First-principles data

With r²SCAN, we obtain for the Sr-Ca-Nd-Co compound SrCaNd<sub>2</sub>Co<sub>4</sub> (space group P3m1) (remark: 4f levels left out) a theoretical band gap of 0.00 eV.

With r²SCAN, we obtain for BeCN<sub>2</sub> (space group Pc) a V/N of 7.2 Å³/atom.